amorphous In-Ga oxide (In:Ga = 1:2), In atom (neighbours O at 1.99, 2.04 and 2.10 Å; nearest metal Ga at 2.82 Å; 2.17 Å from the defect) with the most spin in its sphere at an O vacancy (charge +1; the missing O was bonded to 1 In and 2 Ga; nearest metals Ga at 1.5 Å, Ga at 2.1 Å, In at 2.2 Å, Ga at 3.4 Å and Ga at 3.4 Å)
functional: LAK on r2SCAN geometries
remark: a learned potential made the glass; this form is never the stable one in HSE06
s-like net spin within the atom's PAW radius: 0.059 electrons
p contribution to the atom's net spin in its projector augmented-wave (PAW) sphere: 0.097 electrons
d-orbital spin population in the atom's PAW sphere: 0.006 electrons

amorphous In-Ga-Zn-O (In:Ga:Zn = 1:3:2), O atom (bonded to 3 Ga; 3.54 Å from the defect) at interstitial H (charge -1; as H on metal; nearest metals Ga at 1.6 Å, Zn at 1.8 Å, Ga at 3.0 Å, Ga at 3.3 Å and Zn at 3.4 Å)
functional: LAK on r2SCAN geometries
remark: such values missed their lab check; a learned potential made the glass; usually not the lowest form at this charge
C_Q(¹⁷O): 4.72 MHz

the reaction cyclo[C(CCH3)CCHCHCH]* → cyclo[C(CCH2)CCHCHCH]* + H* on Si-terminated NiSi2(111)
functional: rev-vdW-DF2
d(C–H) at the transition state for the bond being cleaved: 1.44 Å
ν‡ (magnitude of the imaginary frequency, fixed slab): 1080 1/cm
net adsorbate charge at the transition state from Bader analysis: -1.91 e
ZPE correction to the forward barrier: -0.16 eV

Co(cyclo[C(CHCH3)CHCHCHCH]) adsorbed at the (0001) face of Co
functional: rev-vdW-DF2
net Bader charge of the adsorbate: -0.47 e
work function change upon adsorption at one adsorbate per 0.85 nm²: -1.33 eV
highest harmonic wavenumber of the adsorbate: 3086 1/cm

hydrogen impurity at the (11-24)[1-100] symmetric tilt boundary in hexagonal close-packed ruthenium, solute in its most stable interstitial site, area per solute 0.65 nm²
functional: r2SCAN
remark: this method missed its lab check
impurity segregation energy, bulk Ru interstitial site as zero (negative = exothermic segregation): -0.40 eV

dissociation step *HCOOH → *HCO + *OH on O/Mo(110) with 10.7 O atoms per nm² already on the surface, lateral cell area: 1.12 nm²
functional: optB88-vdW//rev-vdW-DF2
remark: the same calculation in rev-vdW-DF2 missed its lab check on clean surfaces' barriers; the layer has a lower arrangement that the search missed; the barrier may be far too high, as the path may not begin at the reactant's lowest pose; counts from the reactant's rearranged layer; the top may be too high, as its layer is in a higher form than the reactant's; any barrier to entering the layer is left out
ETS − E(gas-phase reactant): -0.32 eV

wurtzite-phase ZnO with an uncompensated oxygen vacancy concentration of 2.08% of O sites, stress-free Zn48O47 supercell, lowest-barrier unconstrained polarization reversal pathway found in 48 f.u.
functional: r2SCAN+rVV10
volume per cation at the transition state: 23.66 Å³
transition-state c/a ratio: 1.606
calculated Eg (at the transition state): 1.66 eV

single Sn_Al defect in the first atomic layer of CoAl(110) (Al/Co termination)
functional: rev-vdW-DF2
remark: run without spin, though it may be magnetic
height of Sn relative to the top atomic plane of the clean surface: 0.45 Å
displacement Δr of Sn from its nominal lattice site: 0.45 Å
nearest Sn–Co separation: 2.56 Å
nearest Sn–Al separation: 2.90 Å
q_Bader(Sn): 0.14 e
greatest distance moved by a host atom: 0.04 Å

intermediate of the gas-phase ligand exchange Mo(N(CH3)2)4 + BH3 → MoH(N(CH3)2)3 + BH2N(CH3)2, spin singlet, original and newly formed bonds coexisting
functional: ωB97X-D3(BJ) (ωB97X-V for some structures)
entropy relative to the separated reactants at 298 K and 1 bar: -174.7 J/(mol K)

native oxide of molybdenum, modeled as amorphous MoO3 with 4.1 OH per nm², reaction O-H* + HfCl4 → O-HfCl3* + HCl at a full inhibitor layer of aniline (bound by aniline + OH* → C6H6N* + H2O; 2.7 per nm²), less one molecule per cell,, 1.46 nm² supercell, gas pressure 10 Pa
functional: transition-state theory on rev-vdW-DF2//r2SCAN+rVV10
remark: not checked against measurements; a structure isn't fully relaxed; from a constrained structure, not a true saddle; one patch of a glass that a learned potential made; with estimated vibrations
log10 of the net rate per site in s⁻¹ at 150 °C, ignoring competing reactions: 4.2
log10 of the net rate per site in s⁻¹ at 250 °C, ignoring competing reactions: 4.1
log10 of the net rate per site in s⁻¹ at 350 °C, ignoring competing reactions: 4.0

one fluorine atom incorporated on the nickel sublattice of NiSi at 5.0 Å below the Ni/Si-terminated (010) face, shortest axis b, longest axis c, fluorine relaxes out of the lattice site
functional: RPBE on rescaled rev-vdW-DF2 geometries
remark: the same calculation in rev-vdW-DF2 missed its lab check on pure metals
formation energy of substitutional F on the Ni site, with μ_F from gas-phase HF − ½ H2 and μ_Ni from ferromagnetic bulk Ni: 3.63 eV

indium nitride in #186, Sn replacing In at the I2 fault, (0001) plane,, net charge +1 e
functional: PBEsol on r2SCAN geometries
remark: not checked against measurements
dopant segregation energy at the site closest to the fault plane, taken from the side of the polar fault with the lower dopant energy, negative values meaning segregation is favored: 0.111 eV
minimum segregation energy over sites near the planar fault, for the side of the polar fault on which the defect has the lower energy, negative if bound to the fault: 0.004 eV

five-coordinate site of GaF3(01-12), ligand transfer F* + BCl3 → Cl* + BFCl2, which hands Cl to a top Ga atom (originally bonded to 5 F), A = 2.01 nm² per surface cell
functional: r2SCAN+rVV10
remark: this method missed its lab check on barriers; a lower path may exist; the ligand ends on another atom; the saddle may be that of another motion
overall activation barrier including product desorption (maximum energy increase from any state to a subsequent one): 0.34 eV

the reaction Al(CH3CH(CH2)CH3)3Br* → Al(CH3CH(CH2)CH3)3* + Br* on Al/Sc-terminated Al3Sc(111)
functional: r2SCAN+rVV10//rev-vdW-DF2
remark: the same calculation in rev-vdW-DF2 missed its lab check; only an estimate, as no saddle converged
barrier height from the adsorbed reactant to the transition state: 0.35 eV

amorphous In-Ga-Zn-O (In:Ga:Zn = 1:4:1), Ga atom (bonded to 4 O; 3.62 Å from the defect) at interstitial H (charge +1; as a hydroxyl; nearest metals Ga at 2.5 Å, Zn at 2.5 Å, In at 3.0 Å, Ga at 3.4 Å and In at 3.4 Å)
functional: LAK on r2SCAN geometries
remark: such values missed their lab check; a learned potential made the glass
nuclear quadrupole coupling constant C_Q of ⁷¹Ga: -5.7 MHz

Si(110), with one H on each top Si atom, reaction Si-H* + B2H6 → Si-B2H5* + H2, 1.25 nm² cell, gas at 10 Pa
functional: transition-state theory on HSE06-D3(BJ)//r2SCAN+rVV10
remark: r2SCAN+rVV10 missed its lab check on sticking probabilities; a lower path may exist
log10 of the net rate per site in s⁻¹ at 150 °C, ignoring competing reactions: -15.6
log10 of the net rate per site in s⁻¹ at 250 °C, ignoring competing reactions: -12.3
log10 of the net rate per site in s⁻¹ at 350 °C, ignoring competing reactions: -10.0
log10 of the net rate per site in s⁻¹ at 450 °C, ignoring competing reactions: -8.4